Calculated properties

Compound & Symmetry & Case & Functional & Remark & Result \\
\hline
amorphous-phase InGaZnO₄ & - & O atom (bonded to 2 In and 1 Ga at 1.80 to 2.39 Å), sample 3, generated by quenching, no defect introduced & r2SCAN with semicore states & such values missed their lab check; a learned potential made the glass & ¹⁷O NMR quadrupolar coupling parameter C_Q 4.35 MHz \\
[Ru(C₃H₆NO₂)(H₂O)₄]2+ in water & - & octahedral, doublet, ligand bound by 1 amine N and 1 carboxyl O; ligand, in any protonation state: L-alaninate & ωB97M-V/SMD//B3LYP-D4 with 12 explicit outer waters & - & net IAO charge on the outer-sphere waters 0.61 e \\
WSi₂ film grown by thermal ALD from sequential WCl₆ and Si₂H₆ exposures, in that order, on Si-terminated tetragonal-phase WSi₂(112) & - & doses: 10 Pa for 2 s then 100 Pa for 10 s, with 5 s purges & a mean-field microkinetic model on rev-vdW-DF2 (worse than guessing on published processes) & this model missed its lab check; some by-products' volatility is assumed; whether it grows is reversed if a metal atom can join or leave the film with one halogen; saturation is unsure, as dense layers rebuild the surface; no growth of WSi2, with solid WCl2 favoured; that may be false, as this functional puts deposition too far uphill; not yet steady & net growth per cycle of silicon at a deposition temperature of 100 °C 0.00 atoms/nm²; net growth per cycle of tungsten at a deposition temperature of 100 °C 0.00 atoms/nm² \\
TiO₂ (anatase, (101) surface, no adsorbates) & - & ordered monolayer of the amine C4H11N (R-NH2 → RNH2*, R = butyl), coverage 3.45 molecules nm⁻², 2 per surface cell & rev-vdW-DF2 & not checked against measurements & average reaction energy per adsorbate (uncoated surface and gas as reference, negative = favourable) -1.46 eV; reaction energy per unit area relative to the uncoated surface and gas-phase molecules (negative = favorable) -5.0 eV/nm² \\
Hf3Cu4Si4 & Immm & r2SCAN structure, axes a < b < c & HSE06 + Boltzmann transport with a constant mean free path & the same calculation in r2SCAN missed its lab check & apparent carrier concentration from the magnitude of the mean Hall coefficient at 295 K 2.55 ×10²² cm⁻³; Hall mobility per nm of mean free path at 295 K 1.33 cm²/Vs \\
gas-phase dissociation YMeCl2 → YCl2 + CH3 & - & - & PBE0-D3(BJ)//ωB97X-D3(BJ) & not checked against measurements & bond dissociation energy at 0 K 2.82 eV \\
amorphous HfO2 with 6.7 OH per nm² & - & reaction Hf(NEtMe)4 → HfC12H32N4(H)* (in which the surface's O-H bond parts, with what it took from the surface in brackets; Hf(NEtMe)4 = tetrakis(ethylmethylamido)hafnium) at a full inhibitor layer of aniline (bound by aniline + OH* → C6H6N* + H2O; 4.2 per nm²), 1.19 nm² cell, gas at 10 Pa & transition-state theory on optB88-vdW//r2SCAN+rVV10 & not checked against measurements; a product has no bond to the surface, and might desorb; a surface atom is drawn up, over an unknown barrier; an unconfirmed saddle; crowded by its periodic images; one patch of a glass that a learned potential made; the product can fall back, so it assumes a further step that takes 1 s; with estimated vibrations & log10 of the net turnover frequency in s⁻¹ at 150 °C, neglecting competing reactions -25.9; log10 of the net turnover frequency in s⁻¹ at 250 °C, neglecting competing reactions -24.8; log10 of the net turnover frequency in s⁻¹ at 350 °C, neglecting competing reactions -24.1 \\
amorphous-phase Ga₂O₃ & - & O atom (bonded to 3 Ga; 3.83 Å from the defect) at an O vacancy (charge +2; the missing O was bonded to 4 Ga; nearest metals Ga at 2.1 Å, Ga at 2.2 Å, Ga at 2.3 Å, Ga at 2.4 Å and Ga at 3.3 Å) & LAK on r2SCAN geometries & such values missed their lab check; a learned potential made the glass & ¹⁷O NMR quadrupolar coupling parameter C_Q 5.18 MHz \\
SiH₃ overlayer on Ti₅Si₃(0001) with both Si and Ti exposed & - & in-plane cell area 1.44 nm² & RPBE//rev-vdW-DF2 & not checked against measurements; its magnetic state may differ from rev-vdW-DF2's & E_f per adsorbate at 4.2 nm⁻² (average, referenced to SiH₄(g) and H₂(g)) -0.71 eV; E_f per adsorbate at 5.6 nm⁻² (average, referenced to SiH₄(g) and H₂(g)) -0.46 eV \\
bixbyite In2O3 & Ia-3 & F on O's site next to a vacancy of In, charge -1, spin 1/2, on the In site with 6 O at a mean 2.19 Å, about C1 symmetry, nucleus: In with 6 O at 2.05 to 2.28 Å, 2.28 Å from the atom with the most spin & DD-PBE0 on HSE06 geometries & this charge is never the stable one; the sign means little, as η is near 1 & CQ(¹¹⁵In) -202 MHz \\
B at the Ir(111)/bcc Ta(110) coincidence interface & - & most stable site, one solute atom per 0.77 nm², matched at 6:5 surface cells, rotated by 19.5°, Ta strained by 0.8% and -1.3% & r2SCAN & an idealized interface, with no sites tried inside the Ta & distance from the B solute to the nearest Ir atom 2.00 Å; distance from the B solute to the nearest Ta atom 2.21 Å; Bader partial charge of the B impurity atom -0.31 e; Voronoi volume of the B solute 10.2 Å³ \\
AlN & - & vanadium incorporated on the Al sublattice & HSE06 & this method missed its lab check & upper limit of the stable charge-state range 2 e; lower limit of the stable charge states -1 e \\